{"formula": "amorphous SiO2 with 4.1 OH per nm²", "case": "band of the symmetric Si-O stretch of OH bonded to Si (one mode per cell) at the reacting site before the step O-H* + (O)2Hf(C5H5)(NMe2)* → (O)3Hf(C5H5)* + HNMe2 (earlier: HfCp(NMe2)3 binds at O-H and loses NMe2 as HNMe2, then the grafted group loses NMe2 as HNMe2 to another O-H), 1.5 nm² cell", "xc": "GGA-PBEsol", "remark": "not checked against measurements; one small patch, and a learned potential made the glass; rough, from few k-points", "sum of the two in-plane components of the infrared intensity per cell [km/mol]": 16}